fluorinated monoclinic HfO2(-111), with 18.3 F per nm², one impact of a neutral 75 eV Ar atom, incident along the normal, aimed at a point 0.1 Å from the middle of the widest gap between the top atoms, on a line that passes 1.73 Å from F 1.0 Å above the top and 1.85 Å from F 0.3 Å above the top, slab at 0 K, depths below the host's highest atom, negative above it by r²SCAN molecular dynamics (remark: one trajectory, not a mean) => instantaneous slab kinetic energy (t = 25.5 fs) 31.44 eV, instantaneous slab kinetic energy (t = 36.9 fs) 39.48 eV, instantaneous slab kinetic energy (t = 44.3 fs) 35.74 eV, instantaneous slab kinetic energy (t = 51.9 fs) 32.35 eV, instantaneous slab kinetic energy (t = 65.8 fs) 27.39 eV, instantaneous slab kinetic energy (t = 107.9 fs) 21.42 eV